formula	space group	case	functional	result
Sr2Pd4AgSn3	P-4m2	119Sn Mössbauer spectrum	r2SCAN	mean isomer shift against CaSnO3 or SnO2 1.85 mm/s
wolframite-type MgMoO4	-	-	r2SCAN	nearest neighbours (Mo–O) 1.78 Å; nearest neighbours (Mg–O) 2.04 Å
Ba4OS3	Pmm2, orthorhombic	-	HSE06	calculated least direct gap 3.09 eV; calculated band gap with spin-orbit coupling 3.08 eV
intermetallic V3NiPt4	Pmmm, orthorhombic	-	r2SCAN	largest spin moment within a sphere 1.57 μB
strontium rhodium iridium arsenide SrRhIrAs2	I-4m2, tetragonal	-	r2SCAN	shear modulus 34.6 GPa; Young's modulus 92.4 GPa; Poisson ratio 0.34; density 8.82 g/cm³; hydrostatic bulk modulus 87.6 GPa; universal anisotropy index 2.9
La5Si2P2	Cmce	-	r2SCAN+rVV10	elastic constant (C44) 28.5 GPa; elastic constant (C55) 35.3 GPa; elastic constant (C66) 14.6 GPa
intermetallic BaCaSn2	Cmcm, orthorhombic	-	r2SCAN	mean Bader basin volume (Ba) 30.3 Å³; mean Bader basin volume (Ca) 17.2 Å³; mean Bader basin volume (Sn) 44.8 Å³
intermetallic FeCo14Ir	Amm2, orthorhombic	-	r2SCAN	net moment 1.8 μB/atom
intermetallic Sc3Mg2Pd3	Immm, orthorhombic	-	r2SCAN	plasma frequency 4.80 eV; rms Fermi velocity 5.64 ×10⁵ m/s; resistivity times mean free path 13.0 ×10⁻¹⁶ Ω m²; lowest plasma frequency 4.33 eV; highest plasma frequency 5.07 eV; resistivity times mean free path along best axis 11.4 ×10⁻¹⁶ Ω m²
CdAl2SeS3	P1	-	r2SCAN	volume 24 Å³/atom
KMgAsTe3	P21/m, monoclinic	-	r2SCAN+rVV10	electrons per atom (filled shells, Te 5s) 1.9; band centre from the valence band top (filled shells, Te 5s) -10.25 eV; electrons per atom (filled shells, Te 5p) 4.7; band centre from the valence band top (filled shells, Te 5p) -1.73 eV
LaMgON	Pca21, orthorhombic	-	r2SCAN	elastic constant (C44) 53.6 GPa; elastic constant (C55) 50.4 GPa; elastic constant (C66) 53.9 GPa